Task: estimate the rigid-ion Morse (force field) result for BaFe₂ZrO₆ (space group No. 123).
Answer: V/N 11.5 Å^3/atom

Q: What does PET-OMAD-S (machine-learned potential) give for In2Ga2AlN5 (space group I-4m2)?
A: The V/N is 12.7 Å^3/atom.